Task: estimate the r2SCAN result for an In atom (with a share of the trapped electrons; neighbours O at 2.08, 2.16, 2.38 and 2.40 Å; nearest metal Ga at 2.76 Å; 1.81 Å from the defect) at an O vacancy (charge 0; the missing O was bonded to 2 In and 2 Ga; nearest metals Ga at 1.7 Å, In at 1.8 Å, In at 2.4 Å, Ga at 2.5 Å and In at 3.3 Å) in low-density amorphous structure of InGaZnO4 at 5.53 grams per cubic centimetre (remark: a learned potential made the glass).
Answer: number of s electrons gained within the atom's sphere on introducing the defect 0.14